Sc5Ru3 (P63/mcm) by DFT (r2SCAN) → calculated band gap 0.00 eV
Rb3VO(CO3)(O2)2 (Cm) by r2SCAN+rVV10 → calculated band gap 2.68 eV
dirubidium tungstate (C2/m) by hybrid DFT (HSE06) → calculated band gap 6.09 eV
Ba2NI (P-3m1) by hybrid DFT (HSE06) → calculated band gap 2.27 eV